Calculated properties

compound & space group & case & theory & remark & result & observed \\
\hline
Zr₃S & P1, triclinic & neutral interstitial sulfur, S-rich case, periodic cell with 32 atoms & DFT (PBEsol) & - & ΔE_f -0.67 eV & - \\
(001)-oriented AuAl surface & P4/nmm, tetragonal & 10.5 Å slab & rMS-RPBEl & - & computed E_gap 0.00 eV & bulk AuAl (monoclinic B31, P21/m): band gap 0 eV (metallic, no gap) \\
Ga₅Al₂N₅As₂ & Cm, monoclinic & - & r2SCAN meta-GGA & - & computed E_gap 0.00 eV & - \\
filled skutterudite Co₄SnSb₁₂ & - & iron atom occupying a cobalt lattice site, 1 in every 8 substituted & DFT (PBEsol) & - & mean density of states in a window of roughly ±0.4 eV centred on E_F 0.345 states/eV per atom & - \\
ordered Sn₀.₅Ge₀.₅S₀.₇₅Se₁.₂₅ & - & aluminum atom occupying a germanium lattice site (next to 2 S and 4 Se) in a sheet, 1 in every 4 substituted & r2SCAN meta-GGA & doubtful & vacuum work function 6.49 eV & - \\
FeRh₂Al₈ & - & (001)-oriented film, film thickness ~11 Å, plane indexed on the ordered lattice & DFT (PBEsol) & not the ground state & magnetic moment per atom 0.06 μB per atom & - \\
Ta₃Nb₂Mo₂P₇ & P3m1, trigonal & zirconium atom occupying a niobium lattice site (site 2 of 2), 1 in every 6 substituted & r2SCAN+SOC & - & mean density of states in a window of roughly ±0.4 eV centred on E_F 0.327 states/eV per atom & - \\
SrY₃In₄ & P4/mmm, tetragonal & neutral indium vacancy, 32 atoms per supercell & DFT (PBEsol) & - & mean density of states in a window of roughly ±0.4 eV centred on E_F 0.660 states/eV per atom & - \\
Y3Ag2Al & P4/mmm & (110) surface, 7.5 Å film & SOGGA & - & vacuum work function 3.39 eV & - \\
Ti3Ru4Al & I4/mmm & - & r2SCAN meta-GGA & - & enthalpy of formation -0.87 eV per atom & - \\
β-LiSn & I41/amd & neutral Sn vacancy (site 2 of 2), 24-atom cell, Li-rich & AM05 & doubtful: it includes the strain energy of another functional's geometry & ΔE_f 0.25 eV & - \\
(110)-oriented MoMn₂Al surface & P4/mmm, tetragonal & 6.2 Å slab & vdW-DF-C09 & doubtful & vacuum work function 4.61 eV & - \\
manganese(II) fluorosulfate (MnS₂O₆F₂) & P3̄, trigonal & 2D sheet, 1-layer & HSE06+D3(BJ) & - & valence band maximum below the vacuum level 7.92 eV & - \\
YNi₄Al & Cmmm, orthorhombic & neutral aluminum on the yttrium site, 36 atoms per supercell & DFT (PBEsol) & - & mean density of states in a window of roughly ±0.4 eV centred on E_F 0.705 states/eV per atom & - \\
(112̄0)-oriented BaAgF₆ surface & R3̄m, rhombohedral & 11.3 Å slab & BLYP & - & vacuum work function 7.89 eV & - \\
ordered Mg₀.₅Zn₀.₅Pd & P4/mmm, tetragonal & - & DFT (PBEsol) & - & enthalpy of formation -0.64 eV per atom & - \\